Al [Pm]; r²SCAN; E_form: 0.1 eV per atom
AlFe3Sc2 [P63/mmc, #194]; r²SCAN; E_form: -0.3 eV per atom
Sn15MoGe16Si31Br [P1, #1]; r²SCAN; E_form: 0.2 eV per atom
CoPd2 [I4/mmm]; r²SCAN; E_form: 0.0 eV per atom
Hg2InNbO6 [R-3]; r²SCAN; E_form: -1.6 eV per atom
Zn4Pt4NiMg [P4/m, #83]; r²SCAN; E_form: -0.6 eV per atom
HgMg3BaTe5 [P213, #198]; r2SCAN+rVV10; E_form: -1.0 eV per atom
Mo3Na2Se4 [P-1, #2]; r²SCAN; E_form: -0.9 eV per atom